{"compound": "Ba2BiTaO6", "space_group": "#148", "system": "(0001)-plane biaxial strain: -3%", "method": "PBE", "direction-averaged hole mass mh (harmonic mean) [m_e]": 0.399, "average in-plane stress (tensile positive) [GPa]": -6.195}
{"compound": "GaBPSb", "space_group": "#160", "method": "PBEsol+D3(BJ)", "direction-averaged hole mass mh (harmonic mean) [m_e]": 0.207}